Calculated properties

When isolated Au(ads) on biaxially strained Cu(111) (ε = −3%, compressive) is calculated with r2SCAN+rVV10, the shortest interatomic distance to Cu at the top of the lowest hopping barrier is 2.45 Å, the Δz from the clean surface's topmost atom, at the saddle point of the hop with the lowest activation energy is 2.00 Å, the atoms-in-molecules (AIM) charge at the saddle point of the minimum-barrier hop is -0.28 e and the absolute Hirshfeld spin moment of the adatom at the saddle point of the easiest hop is 0.00 μB.